yttrium iron iridium silicide YFeIrSi₂ [I4̄m2], (100) surface, 4.0 Å slab by r²SCAN → work function φ 4.03 eV
P₂S₇ [P1̄], neutral P vacancy (site 1 of 2), calculated in a cell of 36 atoms by PBEsol+SOC → net μ_spin per cell 1.006 μB, max. atomic spin moment ms 0.294 μB, maximum absolute m_orb over all atomic sites 0.005 μB
Ru₆Pt₄CuNiAl₄ [I4/mmm] by r²SCAN → ρ 12.32 g/cm3, average nearest-neighbor distance ⟨dNN⟩ 2.610 Å, lattice constant a 3.947 Å, unit-cell parameter c 27.98 Å, mean bond length at the Ni site for 12-fold coordination 2.614 Å, mean bond length at the Cu site for 12-fold coordination 2.614 Å
GeS₂(010) surface [Fdd2], 20.7 Å slab by PBEsol+D3(BJ) → ionisation energy 6.20 eV
Ti2TeSe6 [C2/m], sheet, 1 layer by LDA → computed direct band gap 0.279 eV
Ta3MoS7Se [R3m], neutral Mo-on-Ta antisite (site 2 of 3), 36-atom cell, from the pure elements by r2SCAN+D3(BJ) → formation enthalpy 0.76 eV
Mg3VRh4 [R-3m], Fe substituting for Rh (next to 7 Mg, 6 Rh and 1 V), 1 in 16 by HSE → energy of substitution 3.44 eV
ScSeS(100) surface [P2₁], 7.4 Å slab by HSE (remark: doubtful: the cells may differ in a second way, such as a distortion that only some of them made, so their differences needn't come from the stated change) → computed direct band gap 2.398 eV
tin germanide SnGe₂ [C2/m], (100) surface, H-capped slab of thickness 9.0 Å by r²SCAN → ionisation energy 4.88 eV
Y-Zn-Sn compound Y₆Zn₅Sn [C2/m], Ni atom occupying a Zn lattice site (site 2 of 3), substituted fraction x = 1/10 by GGA-PBEsol → electronic DOS in a window of about ±0.4 eV centered on the Fermi energy 0.760 states/eV per atom
indium aluminum antimonide In₆AlSb₇ [I4̄m2], neutral Sb vacancy (site 2 of 4), relative to the pure elements, supercell of 28 atoms by r²SCAN → formation enthalpy 2.36 eV
Ti-Ni compound TiNi₂ [P6₃/mmc] by HSE → electronic DOS in a window of about ±0.4 eV centered on the Fermi energy 0.802 states/eV per atom
Ga3Al2P2Sb3 [R3m], (11-20) surface, 8.3 Å film by GGA-PBEsol → electron affinity χ 4.19 eV
Sn3Te4 [R-3m], neutral Te interstitial, 28-atom cell by LDA → electronic DOS in a window of about ±0.4 eV centered on the Fermi energy 0.457 states/eV per atom
Co-Cu compound Co₃Cu₂ [Cm], neutral Co vacancy (site 6 of 6), 30-atom supercell, Cu-rich conditions by r2SCAN+rVV10 (remark: doubtful: it includes the strain energy of another functional's geometry) → formation enthalpy 1.64 eV
ordered Hf₀.₂₅Zr₀.₂₅Ti₀.₅S₂ [C2/m], ultrathin sheet, 2-layer slab by rVV10 (remark: doubtful) → conduction-band effective mass 0.49 mₑ